When one He atom in vitreous Y₂O₃ (at one cell's bottleneck, in a ring of 4 Y and 4 O atoms, centred 2.01 Å from the nearest atom of the undisturbed glass, closest contact He to O 2.20 Å) is calculated with rev-vdW-DF2 on r²SCAN+rVV10 geometries (remark: not checked against measurements; a learned potential made the glass), the barrier to permeation (highest point of the easiest path through the glass, relative to the free gas) is 0.71 eV and the barrier to diffusion (highest point of the easiest path through the glass, relative to the lowest site) is 0.54 eV.
When the reaction 5 ScCp3(g) + 3 SiCl4(g) + 27/2 H2(g) → Sc5Si3(s) + 15 CpH(g) + 12 HCl(g) is calculated with ωB97M(2) with measured sublimation enthalpies and rev-vdW-DF2's formation energy of the solid (remark: the same calculation in ωB97M-V missed its lab check), the reaction enthalpy at 298 K is 20.09 eV.
We ran DFT-HSE06 on the point defect Os_Zr in monoclinic ZrO₂ (charge +1, spin 3/2, about C1 symmetry, nucleus: O with 1 Os at 2.03 Å and 3 Zr at 2.19 to 2.35 Å, 2.03 Å from the atom with the most spin) and found that its principal ¹⁷O hyperfine value (smallest in size) is 2.29 MHz, its principal ¹⁷O hyperfine value (middle in size) is -5.46 MHz, its principal ¹⁷O hyperfine value (largest in size) is -8.07 MHz and its core-polarization part of the isotropic ¹⁷O hyperfine coupling is 3.27 MHz.
We ran ωB97M-V without VV10//ωB97X-D3(BJ) on gaseous BH2(NiPr2) (name: (diisopropylamino)borane) and found that its dipole moment is 2.01 D.
We ran DFT-r2SCAN on an O atom (bonded to 1 In and 2 Ga; 3.55 Å from the defect) at an O vacancy (charge 0; the missing O was bonded to 1 In, 1 Ga and 1 Zn; nearest metals Ga at 1.5 Å, In at 1.8 Å, Zn at 2.5 Å, Ga at 3.3 Å and Ga at 3.5 Å) in a-In–Ga–Zn–O with cation ratio In:Ga:Zn = 1:4:1 (remark: not checked against measurements; a learned potential made the glass; with the core hole its sign may differ) and found that its initial-state O 1s binding-energy shift (relative to its element's mean in the defect-free film) is 0.01 eV and its initial-state O 1s binding-energy shift (relative to the same atom without the defect) is 0.21 eV.
When rutile GeO₂ (P42/mnm) with Ti at 4.17% of the Ge positions and a dopant density of 1.5 × 10²¹ /cm³ (periodic dopants in charge state q = 0, undoped lattice parameters from r2SCAN, w/o SOC) is calculated with DFT-r2SCAN (remark: the same calculation in HSE06 missed its lab check), the calculated change in the band gap on doping (between the host-like band edges) is 0.185 eV.
We ran ωB97M-V/SMD//B3LYP-D4 on the second transition state in the aqueous cleavage of the Si-C bond of Si(OH)2F-CH3 (a cluster model of a low-k organosilicate) by OH⁻ with N(CH3)4⁺ (3 further explicit waters, etchant at 1 mol/L, its parts already together, associative path; at this point: Si-C breaks and H transfer) and found that its Si-C Wiberg bond order (bond to the leaving group) is 0.21, its intrinsic atomic orbital charge on the central Si is 1.93 e and its intrinsic atomic orbital charge on the leaving C is -1.00 e.
When the band of the bend of OH bonded to Hf and Si (one mode per cell) at the reacting site before the step O-HfCl3* + H2O2 → O-HfCl2(OOH)* + HCl (earlier: HfCl4 binds at O-H and loses Cl as HCl) on hydroxylated (101) face of α-cristobalite SiO₂ with 4.9 OH nm⁻² present as single silanols (1.6 nm² surface cell) is calculated with DFT-PBEsol (remark: such values missed their lab check in r2SCAN+rVV10), the harmonic wavenumber is 1152 cm-1.
We ran HSE06 ΔSCF on r²SCAN geometries on an O atom (of a hydroxyl; neighbours Ga at 2.03 Å (which has 5 O), Zn at 2.09 Å (5 O), Ga at 2.10 Å (4 O); H at 1.009 Å; 1.01 Å from the defect) at interstitial H (charge -1; as a hydroxyl; nearest metals Ga at 2.3 Å, Ga at 2.4 Å, Ga at 2.4 Å, Zn at 2.7 Å and Ga at 3.1 Å) in non-crystalline Ga-Zn oxide of metal composition Ga:Zn = 5:1 (remark: a learned potential made the glass; metals trap two of the electrons; includes a lasting rearrangement of the glass; without the cell's charged background, about 0.2 eV higher per unit of positive charge) and found that its core-level O 1s binding-energy shift (relative to its element's mean in the defect-free film) is 0.79 eV.
We ran optB88-vdW//rev-vdW-DF2 on HI on Si-terminated tetragonal MoSi₂(112) with 6.5 preadsorbed I atoms per nm² (supercell area of 1.24 nm²) (remark: the same calculation in rev-vdW-DF2 missed its lab check on clean surfaces; the surface itself rearranges; the layer has a lower arrangement that the search missed) and found that its adsorption energy (negative if bound) is -0.34 eV.
We ran HSE06 ΔSCF on r²SCAN geometries on an O atom (neighbours Ga at 1.90 Å (which has 4 O), Ga at 1.97 Å (5 O), In at 2.20 Å (5 O), In at 2.24 Å (6 O); 2.45 Å from the defect) at an O vacancy holding one H (charge +1; as H on metal; the missing O was bonded to 1 In and 2 Ga; nearest metals Ga at 1.7 Å, In at 2.0 Å, Ga at 2.6 Å, Ga at 3.3 Å and In at 3.4 Å) in non-crystalline In-Ga oxide of metal composition In:Ga = 1:2 (remark: not checked against measurements; a learned potential made the glass; without the cell's charged background, about 0.2 eV higher per unit of positive charge) and found that its core-level O 1s binding-energy shift (relative to its element's mean in the defect-free film) is 0.64 eV.
We ran harmonic transition-state theory on optB88-vdW//rev-vdW-DF2 on the reaction Al(dmap)(CH3)2* → Al(dmap)(CH3)* + CH3* on Al/Cu-terminated η2-CuAl(001) (axes b < c < a) (dmap: 1-dimethylamino-2-propoxide) (remark: the same calculation in rev-vdW-DF2 missed its lab check on barriers) and found that its log10 of the forward rate constant in s⁻¹ (200 °C) is 9.2, its log10 of the forward rate constant in s⁻¹ (300 °C) is 9.8, its log10 of the forward rate constant in s⁻¹ (400 °C) is 10.3, its log10 of the backward rate constant in s⁻¹ (300 °C, per site at unit coverages) is 5.7 and its log10 of the reaction probability per collision from the gas (300 °C) is 0.0.
We ran RPBE on r²SCAN geometries on dissolved Pt in tetragonal Ta₄N₅ (space group #87) (Δμi ≤ 0 and vacancy E_f ≥ 0 as the only bounds on the rich limits, no limits from other compounds) (remark: not checked against measurements) and found that its equilibrium activation energy of diffusion as an interstitial, from its most stable site (Ta-rich) is 6.95 eV and its equilibrium activation energy of diffusion as an interstitial, from its most stable site (N-rich) is 5.53 eV.
When Fe on Ga's site next to Li on Ga's site in beta-Ga2O3 (space group C2/m) (charge +1, spin 3, on the Ga site with 4 O at a mean 1.84 Å and the Ga site with 6 O at a mean 2.00 Å, about C1 symmetry, nucleus: Fe with 6 O at 1.71 to 2.13 Å, part of the defect and with the most spin) is calculated with DD-PBE0 on HSE06 geometries, the net spin on the atom (in its Voronoi cell) is 3.584 electrons.
When the band of the bend of OH bonded to two Al (mixed with the rock of CH3 bonded to Al; the 2nd highest in wavenumber of 3 such; 2 modes per cell) at the reacting site after the step O-SiMe3* + Al2Me6 → O-Al2Me5* + SiMe4 (earlier: SiMe3(NMe2) binds at O-H and loses NMe2 as HNMe2) on hydroxylated α-Al2O3(0001), with 15.3 bridging OH per nm² (1.4 nm² cell) is calculated with DFT-PBEsol (remark: not checked against measurements; the product may have lower forms; less sure, as it couples to atoms that were held; rough, from few k-points), the infrared intensity (per cell, summed over both in-plane directions) is 130 km/mol.
When an ordered monolayer of the carboxylic acid C7H6O2 (R-COOH → RCOO* + ½ H2, R = phenyl) on bare RuAl(110) is calculated with BEEF-vdW on rev-vdW-DF2 geometries (remark: not checked against measurements; r2SCAN+rVV10's magnetism here may be an artefact; a small difference, which magnifies errors; at one density or more, a carboxylate has bent over, and binds through its carbon too; at one density or more, a ring has leant over, and binds through its carbons), the reaction energy per added molecule (on going from 3.19 to 3.99 per nm², negative if favourable) is -2.9 eV.
When the F_O-Y_Ge associate in alpha-quartz GeO₂ (space group #152) (charge +1, spin 1/2, about C1 symmetry, nucleus: F with 1 Ge at 1.82 Å and 1 Y at 2.19 Å, part of the defect, 2.94 Å from the atom with the most spin) is calculated with PBEsol on HSE06 geometries, the net spin on the atom (in its Voronoi cell) is -0.001 electrons.
When the step RuCl₄* → RuCl₃* + Cl* on I-precovered CsCl-type RuSi(110) (Ru/Si termination, 4.1 I nm⁻²) (supercell area of 0.97 nm²) is calculated with harmonic transition-state theory on optB88-vdW//rev-vdW-DF2 (remark: the same calculation in rev-vdW-DF2 missed its lab check on clean surfaces' barriers; the layer rearranges into a higher form than its reference, and a lower one may exist; an adsorbed state may be short-lived; the saddle has no imaginary mode on a rigid slab; may be too fast, as any rise to the separated fragments isn't counted), the log10 of the forward rate constant in s⁻¹ (200 °C) is 6.2, the log10 of the forward rate constant in s⁻¹ (300 °C) is 7.3 and the log10 of the forward rate constant in s⁻¹ (400 °C) is 8.0.
We ran r²SCAN on r²SCAN+rVV10 geometries on a C atom (in CH3; bonded to 3 H, and to Ge of the surface) of the adsorbed product of the step AlMe3 → AlMe2* + Me* on clean Ge(100)-p(2×2) surface with asymmetric dimers (at a coverage of 0.78/nm²) (remark: the product may have lower forms) and found that its Bader charge of C (ground state) is -0.30 e, its Bader charge of C (with the core hole, counting its charge) is -1.22 e and its adsorbate's gain of Bader electrons with the core hole (which overstates the charge transfer) is 0.44.
We ran rev-vdW-DF2 on interstitial H in the subsurface of Al-terminated Al₃Ti(110) (1.4 H/nm², most stable site at a depth of 2.15–5 Å) and found that its largest displacement of a host atom is 0.11 Å and its strain energy of the host lattice is 0.11 eV.
When a free-standing 0.71 nm thick (0001) film of hexagonal WC (space group #187) (thickness 5 atomic layers, two W-terminated surfaces, plus an ordered top-side Cl adlayer, areal density 6.8 at./nm², T = 300 K, I ∥ [11-20]) is calculated with PBEsol on rescaled r²SCAN geometries (remark: not checked against measurements; the adsorbed atoms are so close that they probably repel and overlap), the ballistic conductance per width (Fermi level shifted by -0.2 eV) is 4.61 G₀/nm, the ballistic conductance per width (Fermi level shifted by -0.1 eV) is 4.97 G₀/nm, the ballistic conductance per width (Fermi level shifted by +0.1 eV) is 5.13 G₀/nm and the ballistic conductance per width (Fermi level shifted by +0.2 eV) is 5.09 G₀/nm.
When an ordered monolayer of the aminosilane C10H17NSi (O-H* + R-SiMe2(NMe2) → O-SiMe2R* + HNMe2, R = phenyl) on hydroxylated m-HfO₂(-111) surface, 2.3 terminal OH groups and 2.3 bridging OH groups per nm² (packing density 2.29 molecules/nm², 1 per supercell) is calculated with rev-vdW-DF2 (remark: this kind of calculation missed its lab check), the monolayer thickness (from the uncoated surface's top atom to the molecules', not counting H) is 4.5 Å.
When the point defect Sn_Ti in cubic TiC (space group #225) (Δμi ≤ 0 and vacancy E_f ≥ 0 as the only bounds on the rich limits, no limits from other compounds) is calculated with RPBE on r²SCAN geometries (remark: not checked against measurements), the solution energy (Ti-rich, Sn from bulk Sn) is 5.11 eV and the solution energy (C-rich, Sn from bulk Sn) is 4.61 eV.
We ran DD-PBE0 on HSE06 geometries on the F_O-Y_Hf associate in ordered Hf₀.₅Zr₀.₅O₂ (space group #7) (polar orthorhombic phase, Hf and Zr in alternate (001) planes, charge -1, spin 1/2, on the O site with 1 Hf and 2 Zr at a mean 2.11 Å, about C1 symmetry, nucleus: Hf with 7 O at 2.06 to 2.23 Å, 3.39 Å from the atom with the most spin) (remark: hardly checked against measurements for such a metal; this charge is never the stable one; the isotropic part lacks core polarization) and found that its isotropic ¹⁷⁷Hf hyperfine coupling a is 27.9 MHz and its axial ¹⁷⁷Hf hyperfine coupling b (A∥ = a + 2b) is -0.86 MHz.